Relaxed structures from a DFT study of interstitial H near the interface of Si3N4 on Si(111)

They can include metastable forms and reference structures, such as a clean host or a free molecule. Learned potentials proposed many of the starting structures, and made any amorphous part.

A periodic cell (H51N166Si344, net moment 1 μB), relaxed in HSE06:
561
Lattice="11.5491 13.3358 0 -11.5491 13.3358 0 -0.9832 0.6514 26.3475" pbc="T T T"
Si -4.115 19.856 0.431
Si 1.632 3.414 0.491
Si -4.082 6.534 0.466
Si -0.365 6.747 0.471
Si -0.377 19.991 0.482
Si 3.619 6.996 0.55
Si 1.789 10.32 0.59
Si 1.615 16.582 0.608
Si 3.64 20.261 0.638
Si -5.88 10.189 0.72
Si 5.738 10.213 0.706
Si -8.102 13.516 0.742
Si -0.64 13.721 0.74
Si 11.228 13.669 0.744
Si -6.281 16.961 0.675
Si 1.765 23.502 0.652
Si 3.767 13.503 0.811
Si 5.342 16.979 0.753
Si -2.24 10.249 0.921
Si -2.2 16.722 0.905
Si -2.199 23.565 0.922
Si -2.162 3.426 0.997
Si -4.159 13.478 1.084
Si 1.67 5.723 1.172
Si -0.205 9.074 1.247
Si 1.554 12.617 1.221
Si 7.564 13.545 1.151
Si 1.674 18.956 1.177
Si -0.22 22.307 1.278
Si 7.503 8.847 1.381
Si -4.068 8.862 1.395
Si 3.678 9.189 1.42
Si -7.881 9.107 1.493
Si -9.992 12.39 1.487
Si -8.053 15.72 1.542
Si -6.109 19.13 1.503
Si -2.179 5.708 1.593
Si -6.15 12.39 1.551
Si 5.627 12.363 1.64
Si 3.585 15.701 1.604
Si -4.276 15.803 1.559
Si 7.317 15.835 1.623
Si -2.225 18.986 1.562
Si 5.496 19.129 1.58
Si -0.195 2.436 1.719
Si 9.476 12.421 1.8
Si -0.267 15.754 1.763
Si -2.25 12.4 1.854
Si 1.687 5.721 3.654
Si -0.209 9.056 3.697
Si 1.624 12.458 3.713
Si 1.683 19.012 3.668
Si -0.214 22.35 3.726
Si -4.098 8.992 3.798
Si 7.463 8.987 3.786
Si 3.643 9.099 3.784
Si 3.634 22.401 3.844
Si -2.175 5.74 3.931
Si -9.922 12.401 3.862
Si -6.087 12.414 3.891
Si -7.985 15.735 3.892
Si 3.59 15.728 3.94
Si -4.153 15.764 3.906
Si -2.195 19.047 3.906
Si -6.03 19.104 3.867
Si 5.535 19.098 3.929
Si -0.225 2.404 4.027
Si 5.521 12.409 3.951
Si 7.419 15.77 3.958
Si -2.172 12.398 4.115
Si 9.44 12.398 4.082
Si -0.262 15.73 4.056
Si 1.707 7.94 4.514
Si 1.699 21.232 4.542
Si 3.578 4.635 4.613
Si -0.209 4.655 4.646
Si -2.13 7.981 4.609
Si 7.452 11.243 4.627
Si -7.988 11.283 4.633
Si -4.155 11.25 4.626
Si -0.203 11.265 4.626
Si 3.547 11.32 4.567
Si 3.587 17.961 4.645
Si -2.142 21.281 4.611
Si -6.016 7.972 4.696
Si 5.524 7.978 4.654
Si -9.865 14.603 4.737
Si -6.056 14.637 4.689
Si 1.676 14.6 4.716
Si 5.521 14.635 4.729
Si -4.129 17.968 4.692
Si -0.231 17.976 4.657
Si 7.449 17.978 4.724
Si -0.209 24.547 4.693
Si -2.232 14.65 4.762
Si 9.359 14.65 4.752
Si 1.703 7.931 6.912
Si 3.582 11.296 6.919
Si 1.695 21.244 6.937
Si -0.243 4.63 7.01
Si -6.03 7.967 7.045
Si -2.159 7.964 6.972
Si 5.52 7.969 7.009
Si -7.964 11.284 6.971
Si -4.155 11.282 6.991
Si -0.226 11.296 6.979
Si 7.43 11.277 6.99
Si -6.037 14.637 7.046
Si 3.595 17.942 7.028
Si -7.955 17.951 7.005
Si -4.106 17.96 7.04
Si -0.256 17.954 7.019
Si -2.165 21.277 6.977
Si -0.23 24.61 7.031
Si -4.089 4.631 7.062
Si -9.865 14.62 7.084
Si -2.222 14.628 7.103
Si 1.68 14.614 7.065
Si 5.529 14.633 7.07
Si 9.354 14.629 7.098
Si -0.223 6.85 7.746
Si -2.188 10.2 7.693
Si 1.69 10.165 7.698
Si -2.186 23.507 7.72
Si 1.691 23.48 7.726
Si 1.663 3.526 7.84
Si 3.612 6.825 7.788
Si -4.095 6.86 7.786
Si -6.059 10.193 7.821
Si 5.493 10.2 7.774
Si -11.798 13.519 7.843
Si -7.935 13.483 7.8
Si -0.261 13.527 7.826
Si 3.613 13.482 7.782
Si 1.656 16.849 7.838
Si 3.609 20.149 7.808
Si -4.11 20.184 7.779
Si -0.233 20.166 7.763
Si -2.171 3.512 7.859
Si -4.151 13.497 7.87
Si 7.425 13.495 7.867
Si -2.191 16.844 7.863
Si -6.016 16.861 7.851
Si 5.547 16.86 7.86
Si -2.197 10.196 10.02
Si 1.687 10.194 10.023
Si -2.195 23.511 10.039
Si 1.688 23.514 10.049
Si -4.118 6.844 10.131
Si -0.225 6.837 10.093
Si 5.494 10.194 10.14
Si -7.921 13.472 10.134
Si 3.632 13.47 10.114
Si -4.129 20.168 10.131
Si -0.235 20.151 10.108
Si -2.19 3.49 10.231
Si 1.646 3.533 10.217
Si 3.634 6.797 10.161
Si -6.061 10.192 10.178
Si -11.797 13.556 10.213
Si -0.256 13.561 10.2
Si -2.207 16.817 10.241
Si -5.984 16.859 10.24
Si 1.645 16.853 10.216
Si 5.58 16.855 10.24
Si 3.627 20.12 10.175
Si -4.161 13.489 10.262
Si 7.413 13.488 10.255
Si -0.252 9.096 10.705
Si -0.251 22.408 10.716
Si 3.557 9.038 10.823
Si -4.099 9.078 10.834
Si -7.94 15.707 10.822
Si 3.618 15.703 10.811
Si -4.107 22.404 10.829
Si 3.556 22.357 10.844
Si -2.179 5.751 10.861
Si -9.852 12.396 10.885
Si -2.178 12.382 10.873
Si 1.693 12.407 10.863
Si 9.383 12.367 10.879
Si -2.193 19.073 10.876
Si 1.688 5.773 10.997
Si 1.681 19.085 11.005
Si -0.272 2.45 11.113
Si -6.084 12.366 11.123
Si 5.479 12.366 11.087
Si 7.464 15.693 11.148
Si -0.279 15.783 11.119
Si -5.989 19.072 11.11
Si 5.569 19.07 11.091
Si -4.11 15.691 11.157
Si -0.289 9.111 12.994
Si -0.287 22.398 12.999
Si 3.47 9.067 13.138
Si -7.957 15.713 13.117
Si 3.625 15.705 13.105
Si -2.176 5.821 13.181
Si -4.16 9.094 13.153
Si 9.386 12.333 13.199
Si -9.882 12.449 13.225
Si -2.186 12.359 13.195
Si 1.664 12.473 13.197
Si -2.186 19.119 13.199
Si -4.158 22.413 13.15
Si 3.461 22.363 13.155
Si 1.782 5.838 13.384
Si 1.762 19.116 13.392
Si -0.298 2.581 13.548
Si 5.406 12.326 13.516
Si 5.629 19.081 13.527
Si -6.17 12.321 13.561
Si -4.1 15.643 13.631
Si 7.502 15.648 13.617
Si -0.3 15.89 13.566
Si -5.929 19.083 13.566
Si -2.187 8.062 13.866
Si -0.213 11.287 13.881
Si -2.194 21.36 13.866
Si -0.2 24.567 13.883
Si -6.117 8.089 13.995
Si 5.423 8.108 14.001
Si 7.449 11.247 13.999
Si -4.111 11.259 14.011
Si -9.888 14.714 14.021
Si 1.693 14.719 14.022
Si 3.676 17.843 14.043
Si 1.52 8.099 14.065
Si -7.894 17.849 14.063
Si 1.512 21.366 14.067
Si -0.235 5.056 14.198
Si -8.177 11.097 14.186
Si 3.384 11.149 14.151
Si -0.258 18.333 14.227
Si -3.877 4.66 14.334
Si -2.045 14.409 14.293
Si 9.553 14.385 14.292
Si -6.254 14.566 14.321
Si 5.366 14.561 14.284
Si -3.886 17.962 14.364
H -3.915 11.057 15.478
H 7.618 11.056 15.471
N -1.875 8.233 15.583
N -6.19 8.656 15.628
N 5.357 8.731 15.619
N 0.115 11.271 15.623
N -1.886 21.499 15.586
N 0.134 24.502 15.622
N -9.623 14.834 15.732
N 2.03 14.816 15.719
N -8.009 17.264 15.669
N 3.606 17.26 15.651
N -0.518 5.895 15.812
N 1.026 8.478 15.785
N -8.58 10.397 15.813
N 2.982 10.503 15.796
N 9.865 13.551 15.849
H -4.444 15.401 15.817
H 7.195 15.504 15.772
N 1.01 21.703 15.788
N -1.761 13.631 15.875
N -0.549 19.129 15.859
N -3.4 4.802 16.024
H -2.196 9.119 15.958
N -6.805 14.609 16.038
N 4.857 14.58 16.011
H -2.167 22.398 15.962
N -3.377 18.003 16.058
H -5.445 8.303 16.223
H 6.12 8.413 16.212
Si 3.439 15.607 16.245
Si -0.424 7.645 16.301
Si 1.308 10.159 16.305
Si -8.232 15.633 16.284
Si -0.446 20.88 16.307
Si 1.301 23.373 16.314
H -10.025 14.152 16.377
H 1.569 14.198 16.389
Si -1.784 5.014 16.644
Si -7.287 9.509 16.636
Si 4.279 9.622 16.615
Si -0.582 25.685 16.647
H -0.234 3.194 16.671
Si -0.644 12.432 16.662
Si -1.788 18.257 16.735
N -4.381 15.485 16.831
N 7.23 15.59 16.784
H -0.235 16.414 16.843
N -1.202 3.403 16.878
N -4.585 12.973 17.246
Si -2.87 13.402 17.195
Si 8.803 13.351 17.205
N -1.133 16.719 17.186
N 7.084 13.009 17.252
Si 6.018 14.489 17.321
Si -4.409 17.182 17.274
Si 7.169 17.28 17.258
Si -7.499 17.761 17.261
Si 4.097 17.757 17.25
Si -5.679 14.451 17.36
H 3.218 7.688 17.512
H -3.366 7.855 17.509
H 3.5 12.483 17.543
N -5.879 17.877 17.492
N 5.702 17.978 17.498
H 3.176 20.897 17.531
H -3.403 21.161 17.512
H 2.064 5.551 17.576
H -8.109 12.334 17.589
N -6.393 10.508 17.698
N 5.205 10.619 17.663
N -1.947 11.931 17.651
N -10.899 12.987 17.722
N 0.596 13.112 17.715
N -1.87 25.215 17.671
N 3.625 8.576 17.791
N 3.406 16.219 17.816
H 2.021 18.583 17.761
N 3.623 21.771 17.795
N -8.332 16.285 17.856
N 2.984 5.611 17.997
N -0.711 8.203 18.033
N 0.976 10.465 18.007
Si -5.013 11.469 18.017
Si 6.623 11.516 18.028
N -0.738 21.408 18.03
N 0.961 23.634 18.019
N 2.951 18.793 18.105
N -1.933 5.832 18.156
H -11.273 13.793 18.216
H 0.229 13.908 18.229
N -2.021 19.1 18.218
Si -1.836 2.705 18.299
Si -2.267 7.454 18.379
N 9.455 14.358 18.435
Si -2.319 20.733 18.389
N -3.756 10.333 18.485
N 7.844 10.354 18.524
N -8.395 12.08 18.526
N 3.204 12.231 18.48
N -2.263 14.338 18.513
Si -1.89 15.991 18.515
N -3.31 3.605 18.637
Si -10.052 11.829 18.708
Si 1.532 12.007 18.678
N -3.391 16.894 18.699
H -1.384 5.424 18.904
Si 0.066 9.405 19.022
N -6.566 14.73 18.958
N 5.254 14.784 18.956
H -1.456 18.73 18.972
Si 0.075 22.558 19.034
Si -2.38 11.205 19.104
Si -2.286 24.504 19.14
H 0.261 3.413 19.175
Si -7.158 11.097 19.211
Si 4.439 11.227 19.152
Si -7.165 8.322 19.312
Si 4.393 8.458 19.302
N -5.462 8.073 19.373
Si -7.863 15.936 19.417
Si 3.953 15.938 19.352
N -5.474 21.474 19.363
N -0.545 2.879 19.461
N -5.738 12.034 19.456
N 5.897 12.089 19.467
H -4.447 14.314 19.453
H 7.412 14.382 19.511
Si -4.261 9.237 19.64
Si 3.028 5.662 19.713
Si -4.232 22.584 19.66
H 0.004 16.682 19.777
Si 3.138 18.809 19.823
Si -3.122 13.91 19.915
H -9.76 14.716 19.926
H 1.95 14.845 19.945
N -0.726 15.99 19.882
N -3.082 7.807 19.964
N -1.242 10.197 19.981
Si 8.755 13.976 19.95
N -3.131 21.091 19.977
N -1.214 23.383 19.988
Si -6.198 13.52 20.109
Si 5.645 13.614 20.142
Si -3.669 4.178 20.171
N 3.664 7.203 20.152
Si -3.879 17.501 20.18
N 3.658 20.4 20.163
N -4.847 5.412 20.3
N 1.167 9.11 20.344
N -7.479 9.746 20.281
N 4.09 9.905 20.255
N -3.098 12.264 20.291
N 8.653 12.289 20.337
N 4.214 17.475 20.286
N -7.595 17.554 20.256
N -5.021 18.764 20.292
N -10.152 11.81 20.436
N 1.489 12.098 20.417
N 2.629 15.478 20.352
N 1.142 22.151 20.363
N 1.488 6.197 20.512
Si -4.693 7.015 20.466
N -9.144 15.33 20.45
Si -4.788 20.362 20.462
Si 2.168 7.788 20.83
H -2.485 7.943 20.785
N 1.645 19.163 20.821
H -2.536 21.185 20.807
N -2.184 4.532 20.937
Si 2.17 20.853 20.922
Si -1.113 3.153 21.03
N -2.401 17.726 21.03
N -4.973 16.554 21.133
N -4.403 9.906 21.184
N 7.166 9.91 21.198
N -7.356 12.743 21.174
N -2.78 14.929 21.241
N 9.236 15.137 21.157
N 6.872 16.578 21.238
Si -6.159 17.777 21.207
N 4.397 13.027 21.251
Si -1.668 16.177 21.296
Si 5.626 17.755 21.255
Si 1.346 10.617 21.356
Si 1.324 23.656 21.368
N -5.319 13.99 21.514
N 6.647 13.994 21.521
Si -8.946 12.406 21.616
Si 2.751 12.701 21.582
Si -3.885 11.493 21.692
Si 7.8 11.478 21.712
N 0.429 3.934 21.818
Si -1.358 10.136 21.758
Si -1.325 23.26 21.761
Si 0.714 5.617 21.914
Si -7.82 9.589 22.044
Si 3.733 9.799 22.023
Si -4.319 15.249 21.962
Si 7.683 15.289 21.967
Si 2.356 15.726 22.032
N -4.986 7.362 22.133
N -5.09 20.677 22.139
Si -9.577 15.333 22.153
N 2.719 11.121 22.329
Si 0.976 18.546 22.293
N 2.691 8.415 22.363
N -8.889 10.845 22.36
N 0.938 16.785 22.365
N 2.717 21.522 22.413
Si -2.07 5.067 22.523
N -0.786 6.223 22.549
Si -4.975 8.976 22.53
N 0.12 10.533 22.49
Si -6.265 13.015 22.503
Si 5.577 13.146 22.52
Si -5.022 22.305 22.523
N 0.132 23.611 22.524
N -2.482 11.173 22.566
N 2.379 14.049 22.606
Si -2.079 18.278 22.567
N -2.406 24.305 22.581
N -1.923 8.724 22.742
N -9.267 13.671 22.665
N -0.643 19.197 22.712
N -1.891 21.814 22.72
N -5.107 11.873 22.946
N -6.375 18.274 22.894
N 5.323 18.36 22.884
N 5.05 9.645 23.045
N 6.613 11.899 22.983
H 2.697 5.627 23.068
N -6.5 9.519 23.068
N -11.023 15.26 23.188
N -8.327 16.014 23.224
N 3.519 16.178 23.236
N -1.619 16.6 23.181
N -3.413 5.581 23.331
N 1.764 5.987 23.252
H 0.258 13.793 23.257
N -3.433 18.886 23.303
N -1.577 3.636 23.389
Si -5.008 6.162 23.399
Si -5.091 19.42 23.375
Si 0.116 3.547 23.505
N -4.117 15.311 23.638
N 1.951 19.143 23.565
Si -1.044 7.513 23.65
N 7.854 15.252 23.665
Si 0.016 16.204 23.738
Si -0.96 20.641 23.669
Si 1.991 7.644 23.761
Si -2.658 9.94 23.77
Si -2.634 23.049 23.753
N -6.804 13.777 23.941
N 5.047 13.958 23.904
N 0.123 14.531 23.921
Si 3.427 14.556 23.918
Si 2.087 20.833 23.87
Si -8.416 14.368 23.965
Si -7.265 17.157 24.013
Si 4.532 17.314 24.044
N -4.282 22.808 24.042
N 0.432 8.278 24.111
N -4.276 9.548 24.051
Si 0.17 10.007 24.143
Si -5.637 10.644 24.064
Si 5.997 10.681 24.058
N 0.487 21.435 24.164
Si 0.182 23.158 24.189
H 1.938 18.564 24.398
Si 6.397 14.887 24.544
Si -2.404 2.703 24.585
Si -5.465 14.719 24.57
Si -2.766 15.955 24.567
N -1.393 10.22 24.88
H -9.574 11.135 24.945
H 2.045 11.214 24.898
Si -11.024 15.05 24.894
N 5.668 16.349 24.914
N -1.4 23.322 24.898
Si -3.138 5.747 25.018
H 3.899 8.132 24.962
N -6.246 16.158 24.983
Si -3.206 19.111 24.996
N -1.822 6.924 25.142
N -4.822 19.833 25.111
H 3.917 21.559 25.086
N 0.635 3.5 25.164
N -4.76 6.492 25.162
N 2.983 7.742 25.156
N 1.139 10.89 25.206
H -6.651 12.201 25.221
H 5.007 12.29 25.221
N -1.838 20.201 25.15
H -1.456 11.146 25.285
H 6.365 16.975 25.312
H -8.081 19.024 25.284
N 3.045 21.075 25.264
N 1.089 24.102 25.264
H -1.479 24.258 25.274
N -1.22 1.497 25.366
N -6.548 11.197 25.371
N 5.144 11.292 25.382
N -9.486 14.288 25.356
N 2.612 14.318 25.396
Si 0.896 14.679 25.433
N 0.573 16.467 25.357
H -5.537 16.781 25.366
N -7.704 18.089 25.374
N 3.988 18.123 25.443
H 3.705 19.094 25.364
N -3.048 17.452 25.491
N -2.968 4.073 25.593
H 7.683 13.328 25.595
H -3.746 13.825 25.629
N -2.154 14.805 25.565
H -3.42 11.291 25.842
H 8.197 11.256 25.826
N -4.765 13.813 25.777
N 7.07 14.091 25.849
